When Y₆InBiO₂ (space group No. 225) (+1% [110] uniaxial strain) is calculated with PET-OMAD-S (machine-learned potential), the strain energy per atom is 0.783 meV/atom and the σ (uniaxial, tension positive) is 1.129 GPa. When NbPd₂ (space group No. 139) is calculated with optB86b-vdW, the D(E) averaged from about 0.2 eV below to about 0.2 eV above E_F is 0.741 states/eV per atom and the ⟨v_F⟩ is 3.200 10⁵ m/s. We ran DFT-PBEsol on Ca₂FeO₂F₂ (space group No. 139) and found that its magnetic moment per atom is 0.4 μ_B/atom. When Cu₃S₂ (space group No. 155) (at the lattice parameters of Pd₃S₂) is calculated with DFT-HSE06 (remark: doubtful: the average over energy may be far from the value at the Fermi level itself, and can even change the other way), the D(E) averaged from about 0.2 eV below to about 0.2 eV above E_F is 0.816 states/eV per atom.